We ran r2SCAN on Mo6BC3 (Amm2) and found that its density of states N(E) averaged over approximately EF ± 0.2 eV is 0.540 states/eV per atom.

We ran LDA (VWN) on ordered Mg0.75Zn0.25O (Pm-3m) (remark: doubtful: it includes the strain energy of another functional's geometry) and found that its energy relative to the R-3m phase is -5.03 meV atom⁻¹.

When CuIn2 (Amm2) (at a pressure of 1 GPa) is calculated with PBEsol, the density of states N(E) averaged over approximately EF ± 0.2 eV is 0.382 states/eV per atom.

We ran MACE-MPA-0 (machine-learned potential) on thortveitite-type cadmium diarsenate (C2/m) (under uniaxial strain of -3.6% in the [001] direction) and found that its energy difference ΔE with respect to the unstrained lattice is 4.201 meV atom⁻¹ and its longitudinal stress in uniaxial tension (+) or compression (−) is -2.450 GPa.